{"formula": "CsSrNbS4", "sg": "P21/m", "xc": "r²SCAN+rVV10", "atomic volume [Å^3/atom]": 30.9}
{"formula": "Sc₆Ir₇Al₁₆", "sg": "Fm3̄m, No. 225", "xc": "r2SCAN", "atomic volume [Å^3/atom]": 16.1}
{"formula": "Sr₃PdGa₂", "sg": "Pnma, No. 62", "xc": "r2SCAN", "atomic volume [Å^3/atom]": 30.9}
{"formula": "Y₂Pd₂Sn", "sg": "C2/c, No. 15", "xc": "r2SCAN", "atomic volume [Å^3/atom]": 21.9}
{"formula": "LaCuIn₅", "sg": "P4/mmm, No. 123", "xc": "r2SCAN", "atomic volume [Å^3/atom]": 24.5}
{"formula": "Li₂LaAlH₈", "sg": "P1̄, No. 2", "xc": "r2SCAN", "atomic volume [Å^3/atom]": 9.7}
{"formula": "La5Cu2", "sg": "C2/c", "xc": "r2SCAN", "atomic volume [Å^3/atom]": 30.5}
{"formula": "K2CaPu3O12", "sg": "C2/m", "xc": "r2SCAN", "atomic volume [Å^3/atom]": 16.0}
{"formula": "CsHgHfTe₃", "sg": "P1̄, No. 2", "xc": "r²SCAN+rVV10", "atomic volume [Å^3/atom]": 36.4}
{"formula": "CeBiBr6", "sg": "C2/m", "xc": "r²SCAN+rVV10", "atomic volume [Å^3/atom]": 35.5}
{"formula": "Na3Be2F8", "sg": "R-3m", "xc": "r2SCAN", "atomic volume [Å^3/atom]": 10.9}
{"formula": "La₄Pd₃Pt", "sg": "Pmm2, No. 25", "xc": "r2SCAN", "atomic volume [Å^3/atom]": 25.5}
{"formula": "Tl₃Sc₃US₈", "sg": "R3̄m, No. 166", "xc": "r²SCAN+rVV10", "atomic volume [Å^3/atom]": 25.0}
{"formula": "K₂InNpO₆", "sg": "Fm3̄m, No. 225", "xc": "r2SCAN", "atomic volume [Å^3/atom]": 14.5}
{"formula": "P2Cl13", "sg": "P-1", "xc": "r²SCAN+rVV10", "atomic volume [Å^3/atom]": 27.7}
{"formula": "SrGe(AsO₄)₂", "sg": "C2/m, No. 12", "xc": "r2SCAN", "atomic volume [Å^3/atom]": 13.1}
{"formula": "Rb₂KNp₂O₇", "sg": "P1̄, No. 2", "xc": "r²SCAN+U", "atomic volume [Å^3/atom]": 17.5}
{"formula": "Sn₃SeS₃", "sg": "P2₁/m, No. 11", "xc": "r²SCAN+rVV10", "atomic volume [Å^3/atom]": 26.1}
{"formula": "Sc₄Co₃Sb₄", "sg": "Pm, No. 6", "xc": "r2SCAN", "atomic volume [Å^3/atom]": 19.6}
{"formula": "Zr₄CuGa₃", "sg": "Pmm2, No. 25", "xc": "r2SCAN", "atomic volume [Å^3/atom]": 18.9}
{"formula": "Cs₂SrPaSe₄", "sg": "P2/m, No. 10", "xc": "r²SCAN+rVV10", "atomic volume [Å^3/atom]": 35.0}
{"formula": "Hf₄SiTe₅", "sg": "C2/m, No. 12", "xc": "r²SCAN+rVV10", "atomic volume [Å^3/atom]": 26.4}
{"formula": "Rb2Sc2NpTe6", "sg": "C2/m", "xc": "r²SCAN+rVV10", "atomic volume [Å^3/atom]": 37.2}
{"formula": "Sr₂Au₄Al₃Ge", "sg": "P4̄m2, No. 115", "xc": "r2SCAN", "atomic volume [Å^3/atom]": 21.3}
{"formula": "BaRhO2", "sg": "Cmcm", "xc": "r2SCAN", "atomic volume [Å^3/atom]": 16.9}
{"formula": "LaNi₄In", "sg": "Cmmm, No. 65", "xc": "r2SCAN", "atomic volume [Å^3/atom]": 15.8}
{"formula": "Ba₃ZrV₂O₉", "sg": "C2, No. 5", "xc": "r²SCAN+U", "atomic volume [Å^3/atom]": 13.3}
{"formula": "Y₆P₂Se₃S", "sg": "C2/m, No. 12", "xc": "r2SCAN", "atomic volume [Å^3/atom]": 23.2}
{"formula": "Li₃Ce₂PuS₆", "sg": "C2/m, No. 12", "xc": "r2SCAN", "atomic volume [Å^3/atom]": 22.3}
{"formula": "Sr₄Bi₂O₉", "sg": "P2₁/c, No. 14", "xc": "r2SCAN", "atomic volume [Å^3/atom]": 15.4}
{"formula": "Ce3Si2", "sg": "P4/mbm", "xc": "r2SCAN", "atomic volume [Å^3/atom]": 25.8}
{"formula": "Ti₂Pd₃Pt₃", "sg": "P6₃/mmc, No. 194", "xc": "r2SCAN", "atomic volume [Å^3/atom]": 14.9}